Calculated properties

Within r²SCAN+rVV10//rev-vdW-DF2, Al(C2H5)3* + CuI* -> Al(C2H5)3I* + Cu* on Al/Cu-terminated θ CuAl2 (101) (remark: this method puts whole depositions too far uphill) is found to have a reaction energy (each species adsorbed separately) of 0.49 eV.

Within ωB97M-V//ωB97X-D3(BJ), gaseous Mo(CO)5(py) (name: pentacarbonyl(pyridine)molybdenum) (remark: not checked against measurements; far from the other functionals) is found to have a vertical ionization energy of 7.19 eV and an adiabatic ionization energy of 6.84 eV.

Within r²SCAN, the Ta–Sr complex (Ta_Hf–Sr_Hf) in ordered Hf0.5Zr0.5O2 in No. 7 (polar o-phase, (001) planes stacked Hf/Zr/Hf/Zr, q = -1) is found to have a Bader charge of O (one atom 3.7 Å from the defect's centre) of -1.31 e, a Bader charge of O (one atom 3.8 Å from the defect's centre) of -1.34 e, a Bader charge of O (one atom 3.9 Å from the defect's centre) of -1.34 e, a Bader charge of O (one atom 4.0 Å from the defect's centre) of -1.32 e and a Bader charge of O (mean over 2 atoms 4.2 Å from the defect's centre) of -1.33 e.

Within DD-PBE0 on HSE06 geometries, the Hf–Ca complex (Hf_Al–Ca_Al) in alpha-Al2O3 in No. 167 (charge -1, spin 1/2, about C3 symmetry, nucleus: Al with 6 O at 1.81 to 2.01 Å, 2.9 Å from the atom with the most spin, mean of 3 alike) is found to have a quadrupole coupling eQVzz/h of ²⁷Al of 4.69 MHz and a net spin on the atom (in its Voronoi cell) of 0.003 electrons.

An ordered monolayer of the phosphonic acid C10H6F17O3P (R-PO(OH)2 → RPO3* + H2, R = 1H,1H,2H,2H-perfluorodecyl) on pristine Pt(111) (grafting density 3.75 molecules/nm², 1 per simulation cell) was studied in rev-vdW-DF2 (remark: not checked against measurements), where its reaction energy per molecule (from the uncoated surface and the gas, negative if favourable) equals -0.44 eV, its reaction energy per area (from the uncoated surface and the gas, negative if favourable) equals -1.6 eV/nm² and its work function of the uncoated surface equals 5.99 eV.

MgZnO2 (Pmc21) with Mo on 3.12% of the Zn sites (6.6×10²⁰ cm⁻³) (ordered alloy, periodic array of neutral dopants, at the undoped r2SCAN lattice, site symmetry 1, no spin-orbit coupling) was studied in r²SCAN (remark: not checked against measurements; another form is close in energy, and other methods may prefer it), where its mean energy of the second-lowest majority-spin Mo d level in the conduction band (above the valence band edge) equals 3.81 eV, its bottom of the second-lowest majority-spin Mo d level in the conduction band (above the valence band edge) equals 3.74 eV, its top of the second-lowest majority-spin Mo d level in the conduction band (above the valence band edge) equals 3.89 eV, its filling of the second-lowest majority-spin Mo d level in the conduction band equals 0.0 % and its share on Mo of the second-lowest majority-spin Mo d level in the conduction band equals 64 %.

Within PW6B95-D3(BJ)//ωB97X-D3(BJ), the gas-phase protolysis WH(CH3O)Cp2 + CH3OH → W(CH3O)2Cp2 + H2 (remark: the same calculation in ωB97M-V missed its lab check on activation energies) is found to have an activation enthalpy at 298 K (from separated reactants, singlet path) of 214.4 kJ/mol.

H_O in a-InMgO (In:Mg = 5:1) (avg. over sites) was studied in r²SCAN + transition-state theory (remark: a learned potential made the glass; not checked against measurements), where its log10 of the lowest-barrier hop's rate per second (charge +1, from H on metal to a hydroxyl, at 100 °C) equals -0.6, its log10 of the lowest-barrier hop's rate per second (charge +1, from H on metal to a hydroxyl, at 250 °C) equals 3.3 and its log10 of the lowest-barrier hop's rate per second (charge +1, from H on metal to a hydroxyl, at 400 °C) equals 5.5.

Within r²SCAN+rVV10, atomic N adsorbed on hydroxylated monoclinic ZrO2(001), with 7.5 bridging OH per nm² (coverage 0.93 per nm²) (remark: not checked against measurements; a bond of the surface opens) is found to have an adsorption energy (negative if bound) of -1.64 eV and an adsorption energy (against half a free N2 molecule) of 3.16 eV.

Within PBEsol at r²SCAN's lattice, the F–B complex (F_O–B_Mg) in MgO (charge 0, Cs symmetry, local vibrational mode: the 2nd highest of 2, an asymmetric O-B-O stretch) (remark: its lab check passed, but had no case like this) is found to have a harmonic wavenumber of 843 cm-1.

Within harmonic transition-state theory on RPBE//rev-vdW-DF2, the reaction Ir(hfac)(CO)2* → Ir(CO)2* + hfac* on Ir(111) precovered with 7.4 Si per nm² (1.61 nm² cell, hfac: hexafluoroacetylacetonate) (remark: the surface itself rearranges; only an estimate, as no saddle converged; may be too fast, as any rise to the separated fragments isn't counted) is found to have a log10 of the forward rate constant in s⁻¹ (200 °C) of -4.8, a log10 of the forward rate constant in s⁻¹ (300 °C) of -1.7 and a log10 of the forward rate constant in s⁻¹ (400 °C) of 0.4.

Within optB88-vdW//rev-vdW-DF2, the reaction Ni(CH2CHCH2)(Cp)* → Ni(CH2CHCH)(Cp)* + H* on Al-terminated Ni2Al3(10-11) (remark: this method puts whole depositions too far uphill) is found to have a reaction energy (each species adsorbed separately) of -2.44 eV.

Within PBEsol on rescaled r²SCAN geometries, an unsupported Ø 1.02 nm nanowire with [10-10] axial orientation, made of Ti in No. 194 (24 atoms per unit cell) (remark: this method missed its lab check on elements' work functions) is found to have a work function of 3.49 eV.

Within r²SCAN-D4/SMD//B3LYP-D4, the aqueous cleavage of the Si-N bond of Si(OH)3-NHSi(NH2)3 (a cluster model of silicon nitride) by F⁻ (3 further explicit waters, etchant at 1 mol/L, associative path) (remark: this method missed its lab check) is found to have a Gibbs energy of the reactant complex relative to the separated reactants (25 °C) of 7.0 kJ/mol, a Gibbs energy of the first transition state relative to the separated reactants (Si-F forms, 25 °C) of 42.1 kJ/mol, a Gibbs energy of the first intermediate relative to the separated reactants (adduct, 25 °C) of 33.2 kJ/mol, a Gibbs energy of the second transition state relative to the separated reactants (2 H transfers, 25 °C) of 59.9 kJ/mol, a Gibbs energy of the second intermediate relative to the separated reactants (adduct, 25 °C) of 39.3 kJ/mol and a Gibbs energy of the third transition state relative to the separated reactants (Si-N breaks, 25 °C) of 48.1 kJ/mol.

Within G0W0@ωB97X-D3(BJ)//ωB97X-D3(BJ), gaseous Rh(acac)(C2H4)2 (name: (acetylacetonato)bis(ethylene)rhodium) (remark: not checked against measurements) is found to have a binding energy of occupied level 31 (counted from the highest, with levels of like energy grouped) of 31.2 eV.

A Ga atom (bonded to 4 O; 3.80 Å from the defect) at an O vacancy (charge 0; the missing O was bonded to 1 In, 1 Ga and 1 Zn; nearest metals Zn at 1.6 Å, Ga at 1.6 Å, In at 2.2 Å, Ga at 3.2 Å and Ga at 3.7 Å) in amorphous In-Ga-Zn-O (In:Ga:Zn = 3:2:1) was studied in LAK on r²SCAN geometries (remark: such values missed their lab check; a learned potential made the glass), where its quadrupole coupling C_Q of ⁷¹Ga equals -17.4 MHz.

Within BEEF-vdW on rev-vdW-DF2 geometries, an ordered monolayer of the alkene C6H12 (C-H* + R-CH=CH2 → C-CH2CH2R*, R = butyl) on diamond(111) surface whose top C atoms each carry one H (grafting density 5.21 molecules/nm², 2 per simulation cell) (remark: this kind of calculation missed its lab check; such changes were mostly too negative) is found to have a change in work function on coating (the step in the vacuum level, with no band bending) of -0.43 eV.

Within BEEF-vdW on rev-vdW-DF2 geometries, an ordered monolayer of C6H6O (R-OH → RO* + H*, R = phenyl, H* on a surface anion) on bare tetragonal SrTiO3(001), SrO-ended (grafting density 4.95 molecules/nm², 3 per simulation cell) (remark: this kind of calculation missed its lab check; such changes were mostly too negative) is found to have a change in work function on coating (the step in the vacuum level, with no band bending) of 2.92 eV.

An O atom (bonded to 1 In, 1 Ga and 1 Zn at 1.81 to 2.06 Å) in amorphous In-Ga-Zn-O (In:Ga:Zn = 1:1:4) (no defects, quench #5) was studied in r²SCAN with semicore states (remark: such values missed their lab check; a learned potential made the glass), where its quadrupole coupling C_Q of ¹⁷O equals 4.93 MHz.

A substitutional Rh impurity at the Zn site in ZnSe was studied in HSE, where its highest stable charge equals 1 e and its lowest stable charge equals -1 e.

Within ωB97M-V//ωB97X-D3(BJ), the product complex of the gas-phase protolysis NiCp2 + PH3 → Ni(PH2)Cp + CpH (triplet) (remark: not checked against measurements) is found to have an enthalpy at 298 K relative to the separated reactants of 78.9 kJ/mol.

an O vacancy with added H near the interface of amorphous Al2O3 on amorphous InGaZnO4 (0.4 Å into the amorphous Al2O3 from interface 2) was studied in HSE (remark: one site in one model; the defect moves or rebonds away from this site; an unsure charge correction; a lower structure may be missing; the passivant doesn't stay bonded at the defect; includes a wider rearrangement of the stack; not checked against measurements), where its binding energy (positive if bound) relative to a free H atom (charge +2 before and after) equals 0.56 eV.

Within transition-state theory on r²SCAN+rVV10, one He atom in amorphous Na2Si2O5 (remark: not checked against measurements; a learned potential made the glass; uncertain by an order of magnitude or more; a real film may be far more permeable; in some cells the top is approximate, as no saddle converged) is found to have a log10 of the permeability in mol/(m s Pa) (dilute gas, 25 °C, median over 5 cells) of -23.0, a log10 of the permeability in mol/(m s Pa) (dilute gas, 200 °C, median over 5 cells) of -19.2 and a log10 of the permeability in mol/(m s Pa) (dilute gas, 400 °C, median over 5 cells) of -17.2.

the C2 adsorbate on the RhAl(110) slab with mixed Al–Rh termination and a pre-existing Al adlayer of 15.8 atoms/nm² (periodic surface cell of 1.01 square nanometres) was studied in r²SCAN+rVV10//rev-vdW-DF2 (remark: the same calculation in rev-vdW-DF2 missed its lab check on clean surfaces; the surface itself rearranges), where its formation energy (against CH4(g) and H2(g)) equals 4.71 eV and its change in adsorption energy from the clean surface (positive if weaker) equals 0.75 eV.